We ran r²SCAN on BiLi₅Mn₂P₂ (space group I4/mmm, No. 139) and found that its cell volume per atom is 17.1 Å3/atom.

When MnO₇V₂ (space group P2₁/c, No. 14) (element: Li) is calculated with r2SCAN+U, the mean binding energy of lithium in the interstices is 3.51 eV atom⁻¹, the average Li insertion potential vs. Li metal is 3.51 V, the volume increase of the Li-filled structure relative to the unfilled host is 11.3 %, the inserted Li per f.u. is 2 and the energy above competing phases after full Li insertion is 46 meV per atom.

We ran PBE on Ce₃NbP₅ (space group P6₃/mcm, No. 193) and found that its theoretical density is 6.32 g cm⁻³, its energy relative to the most stable decomposition products is 25 meV per atom, its cohesive energy is 5.40 eV atom⁻¹ and its density of states at the Fermi level is 1.39 per eV per atom.

We ran r2SCANh on perovskite lanthanum lutetium oxide and found that its net magnetic moment μ is 0.00 Bohr magnetons per atom.

When Cl₈Hg₂K₂Pt (space group C2/m, No. 12) is calculated with HSE06, the computed bandgap is 3.22 eV.

When LiLuTe₂ (space group R3̄m, No. 166) is calculated with r2SCAN+rVV10, the formation energy from the elements is -1.46 eV atom⁻¹.

We ran r2SCAN+rVV10 on cesium fluorosilicate (space group Fm3̄m, No. 225) and found that its theoretical density is 4.00 g cm⁻³ and its energy relative to the most stable decomposition products is -83 meV per atom.

We ran PBE on HoPt3 (space group Pm-3m) and found that its theoretical density is 17.97 g cm⁻³, its energy relative to the most stable decomposition products is -122 meV per atom and its density of states at the Fermi level is 0.80 per eV per atom.

We ran r2SCAN+U on Co₂Cs₂O₅ (space group P6₃, No. 173) and found that its formation energy from the elements is -1.21 eV atom⁻¹.

When ferric vanadate-I is calculated with HSE06, the computed minimum direct energy gap is 3.63 eV and the theoretical density is 3.65 g cm⁻³. In experiments on it, the optical gap is 2.1 eV and the density is 3650 kg/m³, or 3.65 g/cm³.

We ran r2SCAN+U on Sr2BiFeO6 (space group Fm-3m) and found that its maximum magnetic moment on an individual atom is 3.91 Bohr magnetons, its magnetisation μ0M is 0.00 T and its energy of the lowest non-ferromagnetic order relative to the ferromagnetic state is -132 meV per magnetic atom.

When Ba3Cr2O8 (space group C2) is calculated with r2SCAN+U, the theoretical density is 5.24 g cm⁻³ and the energy relative to the most stable decomposition products is -34 meV per atom. Experimentally, Ba3Cr2O8 (hexagonal, R-3m) has a density of 5.25 g/cm³ (298 K).

We ran r2SCAN+rVV10 on Rb2SnOSe2 (space group C2/m) and found that its net magnetic moment μ is 0.00 Bohr magnetons per atom.

When Pt₃Ti₂Zr₃ (space group P6₃/mcm, No. 193) is calculated with r²SCAN, the net magnetic moment μ is 0.00 Bohr magnetons per atom.

When hexagonal Laves phase GdRu₂ is calculated with r²SCAN, the theoretical density is 11.11 g cm⁻³, the energy relative to the most stable decomposition products is -113 meV per atom, the cohesive energy is 5.79 eV atom⁻¹ and the density of states at the Fermi level is 0.97 per eV per atom.

We ran PBE on Au₃Yb₇ (space group P6₃mc, No. 186) and found that its net magnetic moment μ is 0.00 Bohr magnetons per atom.

We ran r²SCAN on Cu₂H₉Sr₃ (space group P3̄m1, No. 164) and found that its formation energy from the elements is -0.40 eV atom⁻¹.

We ran r2SCAN+rVV10 on Hg₂O₃ScTl₃ (space group P2₁/m, No. 11) and found that its theoretical density is 10.08 g cm⁻³ and its cohesive energy is 3.77 eV atom⁻¹.

We ran PBE on zinc blende boron phosphide and found that its theoretical density is 2.95 g cm⁻³, its energy relative to the most stable decomposition products is -256 meV per atom and its cohesive energy is 5.29 eV atom⁻¹. Measurements on it find a density of 2.9 g/cm³ and a cohesive energy of 5.04 eV per atom (heats of formation).

When I₄KNi (space group P1̄, No. 2) is calculated with PBE, the theoretical density is 4.45 g cm⁻³, the energy relative to the most stable decomposition products is 75 meV per atom, the cohesive energy is 2.31 eV atom⁻¹ and the density of states at the Fermi level is 0.58 per eV per atom.

When H₄MgV (space group R3̄m, No. 166) is calculated with PBE, the maximum magnetic moment on an individual atom is 0.68 Bohr magnetons, the magnetisation μ0M is 0.26 T, the absolute DOS spin polarization at EF is 22 % and the energy of the lowest non-ferromagnetic order relative to the ferromagnetic state is 1 meV per magnetic atom.

When SrAgO2 (space group Cmcm) is calculated with r²SCAN, the maximum magnetic moment on an individual atom is 0.14 Bohr magnetons.

When cesium tin tribromide (space group I4/mcm, No. 140) is calculated with HSE06, the computed minimum direct energy gap is 0.93 eV.

When RbMnCrF6 (space group P42/mmc) is calculated with PBE, the formation energy from the elements is -2.60 eV atom⁻¹.

When ClLa₂N₃Sr₂ (space group R3̄m, No. 166) (no spin) is calculated with HSE06, the computed bandgap is 1.59 eV.

When Au₂FNa₃O₄ (space group C2/m, No. 12) is calculated with r²SCAN, the cell volume per atom is 13.2 Å3/atom.

We ran r²SCAN on BLiPd₆ (space group R3̄, No. 148) and found that its formation energy from the elements is -0.29 eV atom⁻¹.

We ran r2SCAN+rVV10 on tetragonal bismuth oxide iodide (space group P4/nmm, No. 129) (gap: own, wavelength: 450, thickness: 500) and found that its double refraction for 450 nm light is 0.531.

We ran r²SCAN on CsNaO₆V₂ (space group C2/c, No. 15) and found that its shear modulus is 12.5 GPa and its Young's modulus of elasticity is 33 GPa.

We ran r2SCAN+rVV10 on Cs3SbO4 (space group I-42m) and found that its net magnetic moment μ is 0.00 Bohr magnetons per atom.

We ran HSEsol on AsI₂PZn₄ (space group I4̄, No. 82) and found that its formation energy from the elements is -0.42 eV atom⁻¹.

We ran r2SCAN+rVV10 on AcBr₇Sn₂ (space group Cmc2₁, No. 36) and found that its net magnetic moment μ is 0.00 Bohr magnetons per atom.